{"formula": "CsRbPdF6", "sg": "No. 156", "xc": "r2SCAN", "me* (∥ ab) [mₑ]": 6.8}
{"formula": "Y2RhAu3Al4", "sg": "P-4m2", "xc": "r2SCAN", "E_f [eV atom⁻¹]": -0.83}
{"formula": "YAlSe3", "sg": "No. 36", "xc": "r2SCAN+rVV10", "elastic stiffness C44 [GPa]": 5.7, "elastic stiffness C55 [GPa]": 25.5, "elastic stiffness C66 [GPa]": 9.4}
{"formula": "CsCuS4", "sg": "P212121", "xc": "r2SCAN + SOC", "valence-band spin splitting Δv [meV]": 7, "CB spin splitting [meV]": 4}